DFT results

Formula	Space group	Case	Method	Remark	Result
Zr2CN	P4/mmm	(110) surface, 6.9 Å film	PET-MAD-S 1.6 (machine-learned potential)	-	surface energy 1.70 J/m²
monoclinic Y2GeSiO7	Cm, #8	neutral Va_Y defect, relative to the pure elements, supercell of 33 atoms	GGA-PBE	-	defect formation energy 14.30 eV
rhombohedral GeBiSbTe4	R3m, #160	freestanding sheet, 2-layer slab	LDA	doubtful	ionization potential 4.44 eV
L10 AgAu	P4/mmm, #123	-	WC	-	volume 17.0 Å³ per atom
monoclinic Bi4Se3Te3	P2/m, #10	freestanding sheet, 2-layer slab	PBE+D3(BJ)	-	ionization potential 5.23 eV
monoclinic Ge4SSe2Te	Pm, #6	-	rev-vdW-DF2	-	calculated widest gap near the Fermi level 0.692 eV; calculated gap between filled and empty levels 0.692 eV
trigonal NbGeCSi	P3m1, #156	-	r²SCAN	-	calculated band gap 0.00 eV
MgCdF4	Cmmm	-	GGA-PBEsol	-	lattice constant a 6.963 Å; lattice constant b 6.969 Å; lattice constant c 3.241 Å; density 4.492 g/cm³; mean distance to the nearest neighbour 2.035 Å; mean distance from Mg to its 6 nearest neighbours 2.021 Å
Al2AsSb	P3m1	(11-20) surface, 6.3 Å film	PBE0@PBE	-	electron affinity 4.02 eV
monoclinic TeSe	C2, #5	(100)-oriented surface, 5.6 Å thick film	GGA-PBE	-	electron affinity 5.38 eV
ilmenite-type MnSnO3	R-3	Cr substituting for Sn, 1 in 8	r2SCAN+rVV10	-	net spin moment of the cell 2 μB; largest spin moment on one atom 4.142 μB
In2NAs	P3m1	(11-20) surface, 5.8 Å film	GGA-PBEsol	-	surface energy 0.47 J/m²
monoclinic ZrSnS2Se2	P2/m, #10	freestanding sheet, 3-layer slab	PBE+D3(BJ)	-	cleavage energy 0.40 J/m²
Hf4N3	I4/mmm	-	r2SCAN+D3(BJ)	-	energy of formation -1.68 eV per atom
rhombohedral CdHgS2	R3m, #160	neutral Va_Cd defect, calculated in a cell of 28 atoms	r2SCAN+rVV10	doubtful: the moment doesn't fit the electron count, so bands are partly filled on this k-mesh	net spin moment of the cell 0.705 μB; largest spin moment on one atom 0.069 μB
Ge3Si2C3	P3m1	(11-20) surface, 6.6 Å film	GGA-PBE	doubtful	work function 4.39 eV
orthorhombic HfZrTiN3	Imm2, #44	(010)-oriented surface, 8.9 Å thick film	GGA-PBE	doubtful: it includes the strain energy of another functional's geometry	surface energy 1.44 J/m²
tetragonal BeZnO2	I-42d, #122	(110)-oriented surface, 7.5 Å thick film	HSE06@PBE	-	electron affinity 3.22 eV
trigonal Zn6S2Se3Te	P3m1, #156	neutral Se_S defect (site 2 of 2), relative to the pure elements, supercell of 36 atoms	r²SCAN	-	defect formation energy 0.15 eV
CuAl3	P4/mmm	In substituting for Al (next to 12 Al), 1 in 24	PET-OMAD-S (machine-learned potential)	-	substitution energy 0.69 eV
trigonal SnSi5C6	P3m1, #156	neutral Va_C defect (site 3 of 6), relative to the pure elements, supercell of 48 atoms	GGA-PBE	-	defect formation energy -0.09 eV
hexagonal TaP	P-6m2, #187	-	GGA-PBE	-	density of states within about 0.2 eV of the Fermi level 0.146 states/eV per atom
trigonal LiSbTe2	P-3m1, #164	(11-20)-oriented surface, 8.5 Å thick film	PET-MAD-S 1.6 (machine-learned potential)	-	surface energy 0.31 J/m²
ScGaAl2O6	R3	Ge substituting for Al (site 2 of 2), 1 in 8	GGA-PBEsol	-	net spin moment of the cell 0.940 μB; largest spin moment on one atom 0.292 μB